HSE06+D3(BJ) gives C14H8AuBi6O2 in P-1 (at 3 GPa) a density of states within about 0.4 eV of the Fermi level of 0.081 states/eV per atom.
DFT-LDA gives V3HfS5Te3 in P3m1, No. 156 a density of states within about 0.4 eV of the Fermi level of 0.702 states/eV per atom, a spin polarisation near the Fermi level of -13.53 % and a largest spin moment on one atom of 0.740 μB.
HSE gives SrZn5Te6 in C2/m a computed band gap of 1.04 eV.
HSE predicts that the magnesium carbide MgC2 in P4_2/mnm, No. 136 has a mean electron mass of 0.41 m_e.